At the r²SCAN level, CoKAs [P4/nmm, no. 129] shows a magnetic moment per atom of 0.00 μB/atom.
At the r²SCAN level, Ba7O12 [I4/mmm, no. 139] shows a magnetic moment per atom of 0.00 μB/atom.
According to r²SCAN, Ir4CoFeZr2B2 [P4/mbm, no. 127] has a magnetic moment per atom of 0.40 μB/atom.
According to r²SCAN, Bi2ZnMgCa [P3m1, no. 156] has a magnetic moment per atom of 0.00 μB/atom.
At the r²SCAN level, FeNbB [P-62m, no. 189] shows a magnetic moment per atom of 0.12 μB/atom.
According to r2SCAN+rVV10, BiGeTe3 [P-31m, no. 162] has a magnetic moment per atom of 0.00 μB/atom.
According to HSE06, TlCoCl3 [R-3c] has a magnetic moment per atom of 0.00 μB/atom.
According to r2SCAN+U, MoP2O7 [P-1, no. 2] has a magnetic moment per atom of 0.00 μB/atom.
According to r²SCAN, Cu2Li2O3 [C2/c, no. 15] has a magnetic moment per atom of 0.00 μB/atom.
According to PBEsol, Hf3GeN [Cmcm] has a magnetic moment per atom of 0.00 μB/atom.
At the PBE level, TaCuSr2O6 [R-3, no. 148] shows a magnetic moment per atom of 0.00 μB/atom.
At the r²SCAN level, BeTi3N [Cmcm, no. 63] shows a magnetic moment per atom of 0.00 μB/atom.
According to r2SCAN+U+rVV10, VCuTl2Cl6 [P-3m1, no. 164] (remark: the magnetic order is undecided) has a magnetic moment per atom of 0.20 μB/atom.
At the r²SCAN level, Cs2ZnMnF6 [P4/mmm] shows a magnetic moment per atom of 0.00 μB/atom.
At the PBE level, K10O9 [C2/m, no. 12] shows a magnetic moment per atom of 0.00 μB/atom.
At the r²SCAN level, AgPb3O6 [C2/m] shows a magnetic moment per atom of 0.00 μB/atom.
According to r²SCAN, TiEuF6 [Fm-3m, no. 225] has a magnetic moment per atom of 0.88 μB/atom.
According to r2SCAN+rVV10, ZnEuPBr [R-3m, no. 166] (remark: the magnetic order is undecided) has a magnetic moment per atom of 1.75 μB/atom.
According to r²SCAN, Fe2YH6 [P4/nmm, no. 129] has a magnetic moment per atom of 0.00 μB/atom.
According to r²SCAN, BeNiHf [P-62m, no. 189] has a magnetic moment per atom of 0.00 μB/atom.
At the PBE level, Al5Mo [P6322, no. 182] shows a magnetic moment per atom of 0.00 μB/atom.
At the r2SCAN+D4 level, C3S2Cl4 [Cmcm] shows a magnetic moment per atom of 0.00 μB/atom.
At the r2SCAN+U level, UMnBa2O6 [Fm-3m, no. 225] shows a magnetic moment per atom of 0.50 μB/atom.
At the r2SCAN+rVV10 level, NiTcO3 [R32] shows a magnetic moment per atom of 0.00 μB/atom.